First-principles data

At the r2SCAN level, Pd in an interstitial position in rhombohedral YOF (space group R3̄m) (remark: the spin is unsure; a lower state may be missing) shows a m_loc(Pd), q = +1, PAW-sphere projection of 0.75 μB.